compound & symmetry & case & theory & remark & result \\
\hline
aqueous cleavage of the Ge-Ge bond of GeH3-GeH3 (a cluster model of germanium) by water & - & 3 further explicit waters, in pure water, direct path with no adduct & ωB97M-V/C-PCM//B3LYP-D4 & this method missed its lab check; no saddle was found, so a constrained structure stands in for it & Gibbs energy of the first transition state relative to the separated reactants (Ge-O forms and Ge-Ge breaks, 25 °C) 184.1 kJ/mol \\
bromine-terminated silicon (100) in the 2×1 reconstruction (one Br at each end of every dimer) & - & one impact of a neutral 5 eV H atom, incident along the normal, aimed at a point 0.1 Å from the highest Si atom, on a line that passes 0.77 Å from Br 2.1 Å above the top and 0.10 Å from Si at the top, slab at 0 K, depths below the host's highest atom, negative above it & r²SCAN molecular dynamics & the total energy wasn't well conserved; one trajectory, not a mean & gain in potential energy (at 143.3 fs) 2.05 eV \\
one N atom replacing one O atom in a-InGaZnO$_{4}$ & - & at an O site originally bonded to Ga at 1.85 Å, Zn at 2.05 Å, In at 2.16 Å, In at 2.55 Å & HISS & a learned potential made the glass; not checked against measurements, and a related check on crystals missed; one site in one model & reaction energy of filling the O vacancy (negative if favourable) (from ½N2, charge 0 when empty and -1 when filled, Fermi level at the conduction band minimum) -0.61 eV; reaction energy of filling the O vacancy (negative if favourable) (from ½N2, charge +2 when empty and -1 when filled, Fermi level at the conduction band minimum) -1.37 eV \\
H(ads) on Ru(0001) predosed with Cl to 7.9 atoms per nm² & - & 1.02 nm² cell & rev-vdW-DF2 & - & net Bader charge on the adsorbate -0.20 e; work function change on adsorption 0.11 eV; highest harmonic wavenumber of the adsorbate 1151 cm-1 \\
polar orthorhombic (Pca21) ZrO2 with Si on 6.25% of the cation sites & - & (111) film at -2% biaxial strain, one quasi-random Zr30Si2O64 cell, single domain, axis 1 the long one and 3 along the polarization as counted from fluorite & r²SCAN+rVV10 & not checked against measurements; the polar phase is strongly distorted & elastic constant C11 318 GPa; elastic constant C22 373 GPa; elastic constant C33 380 GPa; elastic constant C23 128 GPa; elastic constant C13 114 GPa; elastic constant C12 129 GPa \\
SiH2(NHtBu)2 adsorbed on amorphous Si3N4 with 4.3 NH2 and 4.3 NH per nm² & - & coverage 0.43 per nm², intact & ωB97M-V//r²SCAN+rVV10 & not checked against measurements; one small patch, and a learned potential made the glass; the surface is metastable, as it has a lower form & adsorption energy (negative if bound) -1.04 eV \\
2H-WSe$_{2}$ & P6$_{3}$/mmc & vanadium dopant on a W site & DD-RSH-CAM & not converged with the cell's size; less sure for a partly filled d or f shell; this method missed its lab check & transition level above valence band (0/-1) 0.36 eV; transition level below conduction band (0/-1) 1.15 eV \\
4H-SiC & - & C vacancy next to a N dopant on a C site ($\mathrm{V_{C}}$–$\mathrm{N_{C}}$), 4H polytype, charge 0, spin 1/2, on the hexagonal site of C and the quasi-cubic site of C, about Cs symmetry, nucleus: C with 4 Si at 1.87 to 1.89 Å, 1.88 Å from the atom with the most spin, mean of 2 alike & DFT-HSE06 & - & isotropic ¹³C hyperfine coupling a 6.83 MHz; axial ¹³C hyperfine coupling b (A∥ = a + 2b) 2.02 MHz; net spin on the atom (in its Voronoi cell) 0.018 electrons; net s spin on the atom (in its PAW sphere) 0.001 electrons; net p spin on the atom (in its PAW sphere) 0.008 electrons \\
HF attack on a Si(GeH$_{3}$)$_{3}$-GeH$_{3}$ cluster representing SiGe with Si–Ge bond rupture in aqueous medium & - & 3 further explicit waters, etchant at 1 mol/L, associative path & ωB97M-V/SMD//B3LYP-D4 & this method missed its lab check & electronic energy of the reactant complex relative to the separated reactants -23.7 kJ/mol; electronic energy of the first transition state relative to the separated reactants (Si-F forms and 2 H transfers) 46.7 kJ/mol; electronic energy of the first intermediate relative to the separated reactants (adduct) 36.5 kJ/mol; electronic energy of the second intermediate relative to the separated reactants (with the bond broken and a new group on the center) 59.6 kJ/mol; electronic energy of the third transition state relative to the separated reactants (2 H transfers) 70.5 kJ/mol; electronic energy of the product complex relative to the separated reactants -57.2 kJ/mol \\
hydroxylated m-HfO$_{2}$($\bar{1}$11) with 2.3 terminal and 2.3 bridging OH groups per nm² & - & reaction OH* + aniline → NHPh* + H2O (surface group's replacement), 1.31 nm² cell & HSE06-D3(BJ)//r²SCAN+rVV10 & not checked against measurements & adsorption energy before reaction (negative if bound) -1.67 eV; reaction energy (from the separated reactants to the separated products) 0.02 eV; reaction energy (from the separated reactants to the separated products, at the best site found) -0.04 eV; reaction energy (from the separated reactants to the adsorbed products, before desorption) -1.07 eV; desorption energy of the gaseous product 1.09 eV \\
SiO2 on Si(001) (model 3) & - & Si atom (bonded to 3 Si at 2.35 to 2.39 Å; 3.7 Å from the defect's centre; 8.9 Å into the Si from the interface) at a Si vacancy (charge -2; 8.8 Å into the Si from the interface) in a stack & r²SCAN ΔSCF on HSE06 geometries & atoms' shifts narrowly missed their lab check; one small model of the interface; the carrier is trapped on other atoms nearby; the frozen core made Si's shifts 12% too large in test molecules; not converged with the cell's size & core-level Si 2p binding-energy shift (relative to the mean line inside the Si without the defect) -1.34 eV \\
gas-phase reaction InCl2(OEt) → InHCl2 + MeCHO & - & - & transition-state theory on ωB97M(2)//PBE0-D3(BJ) & not checked against measurements & log10 of the high-pressure rate constant in s⁻¹ (200 °C) -0.5; log10 of the high-pressure rate constant in s⁻¹ (300 °C) 1.9; log10 of the high-pressure rate constant in s⁻¹ (400 °C) 3.6 \\
amorphous oxide with a metal composition of In:Ga:Zn = 1:3:2 & - & Zn atom (bonded to 4 O; 3.38 Å from the defect) at an O vacancy (charge 0; the missing O was bonded to 1 In, 1 Ga and 1 Zn; nearest metals Zn at 1.5 Å, Ga at 1.6 Å, In at 2.5 Å, Ga at 3.1 Å and Ga at 3.1 Å) & LAK on r²SCAN geometries & such values missed their lab check; a learned potential made the glass & quadrupole coupling C_Q of ⁶⁷Zn 8.1 MHz \\
GaN & P6$_{3}$mc & ordered alloy with Be substituting for 1 of 8 Ga atoms, wurtzite structure, neutral Ga7BeN8 cell of symmetry P3m1, in tension along [0001], other stresses relaxed & DFT-r2SCAN & - & shortest Be-N distance (among the unstrained crystal's neighbours, at the highest stress) 1.79 Å; longest Be-N distance (among the unstrained crystal's neighbours, at the highest stress) 2.22 Å; shortest Ga-N distance (among the unstrained crystal's neighbours, at the highest stress) 1.93 Å; longest Ga-N distance (among the unstrained crystal's neighbours, at the highest stress) 2.06 Å \\
reaction Ti(CH3)2Cp2* → Ti(cyclo[CCHCHCHCH])(CH3)2(Cp)* + H* on Si-terminated C54-TiSi2(111) precovered with 17.6 Ti per nm² & - & 1.82 nm² cell & rev-vdW-DF2 & this method missed its lab check on clean surfaces' barriers; the program warned about an electronic state; the barrier may be too low, as DFT didn't follow the whole path & energy of the transition state relative to the gas-phase reactant -2.78 eV \\
beta-Ga$_{2}$O$_{3}$ & C2/m & P dopant on an O site ($\mathrm{P_{O}}$), threefold (two tetrahedral Ga neighbors) O site, charge -1, P relaxed off the site, no free-carrier scattering, 1e20 defects/cm³ & HSE06 (partly with r²SCAN force constants) + T-matrix and Boltzmann transport & the same calculation in r2SCAN missed its lab check on dopants that give free carriers; the defect's scattering is probably a little low & mean phonon-defect scattering rate (1.5 THz) 12 ns⁻¹; mean phonon-defect scattering rate (2 THz) 82 ns⁻¹; mean phonon-defect scattering rate (3 THz) 120 ns⁻¹; mean phonon-defect scattering rate (4 THz) 110 ns⁻¹; mean phonon-defect scattering rate (6 THz) 97 ns⁻¹ \\